r2SCAN+rVV10 predicts that brucite Mg(OH)2 [P-3m1] (remark: of the electrons alone, at long wavelengths) has a refractive index of 1.58 and an optical anisotropy Δn of 0.00217. In the lab, it shows a refractive index of 1.57 (brucite, at 589 nm, single value) and a size of the birefringence of 0.021 (brucite, single crystal, at 589 nm, maximum birefringence). r2SCAN gives indium(I) iodide [Cmcm, #63] (on the r2SCAN+D4 structure) (remark: of the electrons alone, at long wavelengths) a refractive index of 2.95 and an optical anisotropy Δn of 0.230. r2SCAN+D3 gives catangasite (CTGS) (remark: of the electrons alone, at long wavelengths) a refractive index of 1.81 and an optical anisotropy Δn of 0.0700. revPBE gives barium zinc pyrophosphate [P-1, #2] (remark: of the electrons alone, at long wavelengths) a refractive index of 1.67 and an optical anisotropy Δn of 0.0730. r2SCAN gives 7M weberite calcium pyrotantalate (remark: of the electrons alone, at long wavelengths) a refractive index of 2.07 and an optical anisotropy Δn of 0.0122. PBE+U gives ZnWO4 [P2/c] (remark: of the electrons alone, at long wavelengths) a refractive index of 2.26 and an optical anisotropy Δn of 0.176. When it is measured, the refractive index is 2.2. HSEsol predicts that BaNd2ZnO5 [I4/mcm] (remark: of the electrons alone, at long wavelengths) has a refractive index of 2.05 and an optical anisotropy Δn of 0.0181. r2SCAN+rVV10 with independent particles and HSE06's gap gives chalcopyrite silver indium selenide (on the r2SCAN+rVV10 structure) (remark: at long wavelengths) a refractive index of 2.76 and an optical anisotropy Δn of 0.00514. In experiments on AgInSe2 (I-42d), the refractive index is 2.62 (chalcopyrite, at 10600 nm) and the size of the birefringence is 0.003 (ne > no).